DFT results

r2SCAN+rVV10//rev-vdW-DF2 run on atomic hydrogen adsorbed on rhodium (111) with CH2CHCH2 preadsorbed at 2.0 per nm², in-plane cell area 1.01 nm² (remark: the same calculation in rev-vdW-DF2 missed its lab check on clean surfaces; the slab's lower magnetic state isn't used) finished: formation energy E_f with respect to gaseous H2 = -0.64 eV, change in E_ads with respect to the pristine surface (positive = less strongly bound) = 0.00 eV
optB88-vdW//rev-vdW-DF2 run on Ru(CH3C(CH)C(CH2)CH3) adsorbed on Ru(10-15) (remark: the same calculation in rev-vdW-DF2 missed its lab check) finished: formation energy w.r.t. Ru(s) + CH4(g) + H2(g) = 3.77 eV
r2SCAN run on O at an interstitial site in amorphous InGaZnO4 formed by cooling at 3 K/ps, at a site where it rests at charge 0 as a peroxide ion, with O bonded to Ga at 1.98 Å, In at 2.39 Å, In at 2.48 Å, and O bonded to Zn at 2.09 Å, Zn at 2.12 Å, Ga at 2.13 Å, Fermi level at the conduction band minimum, against ½O2 (remark: a learned potential made the glass; not checked against measurements, and a related check on crystals missed; a single hole may be bound too weakly; one site in one model) finished: formation energy at charge -1 = 0.34 eV
RPBE//rev-vdW-DF2 run on SiCl2N(CH3)2 adsorbed on Si-terminated tetragonal MoSi2(112) (remark: the same calculation in rev-vdW-DF2 missed its lab check) finished: ΔEf (references: CH4(g), NH3(g), SiH4(g), HCl(g), H2(g)) = 0.18 eV
rev-vdW-DF2 run on CHCCH adsorbed on Mo(110) (remark: this method missed its lab check) finished: formation energy ΔEf with respect to gaseous CH4 and H2 = 2.00 eV
DD-PBE0 run on F on O's site in amorphous In-Ga oxide (In:Ga = 1:5), at an O site originally bonded to Ga at 1.87 Å, Ga at 1.94 Å, In at 2.16 Å, Fermi level at the conduction band minimum, against ½F2 and ½O2 (remark: a learned potential made the glass; not checked against measurements; one site in one model) finished: formation energy at charge +1 = 0.39 eV, formation energy at charge -1 = -0.84 eV
HISS run on self-trapped holes (a peroxide at charge +2) in amorphous Ga2O3, on atoms within a few Å of an O site at the top of the valence band, originally bonded to Ga at 1.76 Å, Ga at 1.83 Å, Fermi level at the conduction band minimum, against the perfect film (remark: a learned potential made the glass; not checked against measurements, and a related check on crystals missed; one site in one model) finished: formation energy at charge +2 = 5.28 eV
HISS run on N_O defect in a-In-Zn-O (In/Zn = 2/1), replacing O that was bonded to In at 2.13, 2.17, 2.18 and 2.24 Å, Fermi energy at the conduction band edge, with respect to ½N2 and ½O2 (remark: a learned potential made the glass; not checked against measurements, and a related check on crystals missed; a single hole may be bound too weakly; one site in one model) finished: formation energy at charge 0 = 4.92 eV
RPBE//rev-vdW-DF2 run on IrO(CH2CHCHCH2) adsorbed on Ir(211) (remark: the same calculation in rev-vdW-DF2 missed its lab check) finished: formation energy referenced to solid Ir and gas-phase CH4, H2O and H2 = 4.14 eV
RPBE//rev-vdW-DF2 run on adsorbed CH3CH2CH2C on Si-terminated CoSi2(111) (remark: the same calculation in rev-vdW-DF2 missed its lab check) finished: formation energy ΔEf with respect to gaseous CH4 and H2 = 4.58 eV
RPBE//rev-vdW-DF2 run on CHCHCCHCHCHC adsorbate on Pt(111) (remark: the same calculation in rev-vdW-DF2 missed its lab check) finished: formation energy ΔEf with respect to gaseous CH4 and H2 = 9.57 eV
rev-vdW-DF2 run on atomic H adsorbed on Sc/Si-terminated ScSi(010) (axes c < a < b) (remark: this method missed its lab check) finished: formation energy E_f with respect to gaseous H2 = -0.38 eV
rev-vdW-DF2 run on CH2CHC(O)CHCHCHCH adsorbate on Ni(111) (remark: this method missed its lab check; close to its periodic image, so may depend on the cell's size) finished: formation energy E_f with respect to gaseous CH4, H2O and H2 = 6.54 eV
HISS run on near-interface O vacancy in a-Al2O3/β-Ga2O3(-201), 4.4 Å into the amorphous Al2O3 from interface 2, at a site bonded to 3 Al, Fermi level at the VBM of β-Ga2O3, against O2 molecules (remark: one site in one model; not checked against measurements) finished: formation energy of the defect with charge q = +1 = 1.64 eV, formation energy of the defect with charge q = 0 = 7.09 eV
r2SCAN+rVV10//rev-vdW-DF2 run on adsorbed BN on Al-terminated RuAl(100) (remark: the same calculation in rev-vdW-DF2 missed its lab check) finished: formation energy E_f with respect to gaseous BH3, NH3 and H2 = -0.33 eV
optB88-vdW//rev-vdW-DF2 run on Mo(HN(CH3)2)(N(CH3)2)3N adsorbed on Mo/N-terminated β-Mo2N(001) (remark: the same calculation in rev-vdW-DF2 missed its lab check; some starts fell apart, so it may be short-lived) finished: formation energy referenced to solid Mo and gas-phase CH4, NH3 and H2 = 3.99 eV